First-principles data

compound; space group; case; theory; remark; result
capacitor at V = 0 (film: wurtzite AlN (0001), both electrodes: TiN (111) with Ti termination); -; 8 cation planes thick, rock-salt TiN strained to fit the film, abrupt single-domain model, with 2/3 N added for each outermost cation at its top interface; r2SCAN+rVV10; "not checked against measurements; an electrode reconstructed"; "difference between the polarities in the two interfaces' mean electron barrier (polarized up minus down) -0.30 eV; energy difference between the polarities (polarized up minus down) -3.34 J/m²; voltage on the top electrode that makes both polarities equally stable (to first order) 1.23 V"
Ge(111) surface with all other surface sites capped by H; -; reaction F* + H* → HF(g) (recombinative desorption) at two neighbouring top atoms (Ge-F and Sn-H), slab model with a 1.25 nm² lateral cell; rev-vdW-DF2//r2SCAN+rVV10; not checked against measurements; "reaction energy (to the separated products) 1.18 eV; reaction energy (to the adsorbed products, before desorption) 0.90 eV; desorption energy of the gaseous product 0.27 eV"
fluorine-passivated α-Al2O3(0001) with 10.2 fluorine atoms per nm²; -; reaction Al* + 3 F* + 3 CH3SH(g) → Al vacancy + Al(SCH3)3(g) + 3 HF(g) at a top Al atom (originally bonded to 3 F and 3 O), on a reconstructed surface, cell area 1.37 nm²; rev-vdW-DF2//r2SCAN+rVV10; "r2SCAN+rVV10 missed its lab check on which materials etch; the surface has many rebuilt forms, and lower ones may exist"; overall reaction energy per atom removed 6.29 eV
zinc-blende SiGe; F-43m; P on Si's site next to a vacancy of Ge, an ordered alloy, net spin 0 μB at charge -1 and 1 μB at charge -2; HSE06; "the same atoms are lower as another defect; such barriers missed their lab check, and real ones can be far lower"; "classical capture barrier from the configuration-coordinate curves (electron capture at charge -1) 0.01 eV; Marcus capture barrier (electron capture at charge -1) 0.01 eV; Marcus capture barrier (hole capture at charge -2) 1.60 eV"